1. 4H-SiC [P63mc], Nb on C's site, 4H polytype, quasi-cubic (k) C site, charge +2, 1 unpaired electron, Nb relaxed off the site, no free-carrier scattering, averaged over directions: HSE06 (partly with r2SCAN force constants) + T-matrix and Boltzmann transport (remark: the same calculation in r2SCAN missed its lab check on dopants that give free carriers; the defect's scattering is probably a little low; leaves out scattering by the defect's spin or reorientation; from a small supercell, whose images affect the defect strongly) lattice thermal conductivity at 300 K (1e17 defects/cm³) 466 W/(m K), lattice thermal conductivity at 300 K (1e18 defects/cm³) 431 W/(m K), lattice thermal conductivity at 300 K (1e19 defects/cm³) 304 W/(m K), lattice thermal conductivity at 300 K (1e20 defects/cm³) 141 W/(m K)